First-principles data

With r2SCAN+rVV10, we obtain for a gain peak (mostly the O-H stretch of weakly hydrogen-bonded OH bonded to Ga and W) in the infrared difference spectrum (after less before, reacting groups only, field normal to the surface, 20 cm-1 line width) of the step O-WF5* + H2O → O-WF4(OH)* + HF (earlier: WF6 binds at O-H and loses F as HF) on amorphous InGaZnO4 with 6.9 OH per nm² (1.2 nm² cell) (remark: not checked against measurements; one small patch, and a learned potential made the glass; the product may have lower forms) an increase in infrared intensity per cell (equivalent single line of the same height) of 42 km/mol. With r2SCAN+rVV10, we obtain for a gain peak (mostly the C-O stretch of O bonded to C and Hf) in the infrared difference spectrum (after less before, reacting groups only, field normal to the surface, 20 cm-1 line width) of the step O-HfCl3* + iPrOH → O-HfCl2(OiPr)* + HCl (earlier: HfCl4 binds at O-H and loses Cl as HCl) on α-cristobalite SiO2(101) with 4.9 single silanols per nm² (1.6 nm² cell) (remark: not checked against measurements; the product may have lower forms) an increase in infrared intensity per cell (equivalent single line of the same height) of 8.9 km/mol.